Simulation summary

Ga2O3 in the amorphous phase, O atom (bonded to 3 Ga; 3.57 Å from the defect) at an O vacancy (charge +2; the missing O was bonded to 3 Ga; nearest metals Ga at 1.6 Å, Ga at 2.5 Å, Ga at 2.7 Å, Ga at 3.2 Å and Ga at 3.3 Å)
functional: r2SCAN meta-GGA
remark: such values missed their lab check; a learned potential made the glass
electric quadrupole coupling constant C_Q of the O-17 nucleus: 6.60 MHz
electric-field-gradient (EFG) asymmetry η: 0.17

amorphous In-Zn oxide (In:Zn = 1:1), O atom (bonded to 4 In; 2.86 Å from the defect) at an O vacancy holding two H (charge 0; as two H on metals; the missing O was bonded to 3 In and 1 Zn; nearest metals Zn at 1.9 Å, In at 2.1 Å, In at 2.2 Å, In at 2.8 Å and In at 3.0 Å)
functional: LAK on r2SCAN geometries
remark: such values missed their lab check; a learned potential made the glass
electric quadrupole coupling constant C_Q of the O-17 nucleus: -1.26 MHz

ferroelectric o-phase (Pca21) ZrO2 (001) layer between two grounded W (110) contacts, 8 cation planes thick, bcc W strained to fit the film, abrupt single-domain model, polarization counted from cubic fluorite, with 1/2 O added for each outermost cation at its top interface, polarized toward the top interface
functional: r2SCAN+rVV10
remark: not checked against measurements; includes any change in the interface's reconstruction
O insertion energy at the stoichiometric interface (μO from O2 at 0 K, no correction applied): -4.32 eV per O added

non-crystalline In–Ga–Zn oxide with [In]:[Ga]:[Zn] = 1:3:2, O atom (bonded to 1 In, 1 Ga and 1 Zn; 2.93 Å from the defect) at an O vacancy holding one H (charge +1; as H on metal; the missing O was bonded to 2 In, 1 Ga and 1 Zn; nearest metals In at 2.0 Å, Zn at 2.1 Å, In at 2.4 Å, Ga at 3.0 Å and Ga at 3.3 Å)
functional: r2SCAN meta-GGA
remark: such values missed their lab check; a learned potential made the glass
electric quadrupole coupling constant C_Q of the O-17 nucleus: 2.96 MHz
electric-field-gradient (EFG) asymmetry η: 0.45

one antimony atom adsorbed on the bare (001) face of β-phase Mo2N
functional: r2SCAN+rVV10
remark: not checked against measurements; the slab's magnetism may be an artefact
adsorption energy relative to the free atom (negative = bound): -4.722 eV

CHF3 on non-crystalline HfO2 with 6.7 F per nm², undissociated, 0.84 molecules/nm²
functional: ωB97M-V//r2SCAN+rVV10
remark: not checked against measurements; one small patch, and a learned potential made the glass; the surface is metastable, as it has a lower form
E_ads (negative for stable adsorption): -0.70 eV

the reaction Ru(CO)4* → Ru(CO)3* + CO* on Ru/Si-terminated CsCl-type RuSi(110) precovered with 3.1 N(CH3)2 per nm², 0.97 nm² cell
functional: RPBE//rev-vdW-DF2
remark: the surface itself rearranges; the clean surface's value is doubtful
TS energy shift, covered minus clean surface, gas-referenced: 1.20 eV

Cl/In0.5Ga0.5As(110) with 4.1 Cl atoms nm⁻² adsorbed on the originally clean surface, reaction Cl(g) → Cl(surface), in-plane supercell area: 1.46 nm2
functional: r2SCAN+rVV10
remark: this method missed its lab check on metals; a rebuilt layer, which a real surface needn't reach; the alloy is an ordered stand-in
average ΔE of reaction over the coverage range from zero to the present coverage: -3.22 eV